First-principles data

Ta4Eu5O15 (space group P-3m1, #164)
functional: PBE+U
formation energy: -3.44 eV per atom

ordered Ta0.25Nb0.75N (space group P-6m2, #187)
functional: GGA-PBE
remark: doubtful: it includes the strain energy of another functional's geometry
formation energy: -1.12 eV per atom

NbTaO5 (space group Pm, #6)
functional: GGA-PBE
remark: doubtful: it includes the strain energy of another functional's geometry
formation energy: -2.67 eV per atom

Ag8S (space group Immm), started as Imm2
functional: LDA
formation energy: 0.21 eV per atom

Co2Mn2N (space group Cmmm, #65)
functional: PET-OMat-S (machine-learned potential)
formation energy: -0.12 eV per atom

Sn2HfSiO8 (space group Pm, #6)
functional: GGA-PBEsol
formation energy: -2.34 eV per atom

TaScLa2 (space group Pmm2, #25)
functional: PBE+rVV10L
remark: doubtful: it includes the strain energy of another functional's geometry
formation energy: 0.46 eV per atom

CuRbO (space group I4/mmm, #139), input structure in space group I4/m
functional: revPBE+D3(BJ)
formation energy: -0.87 eV per atom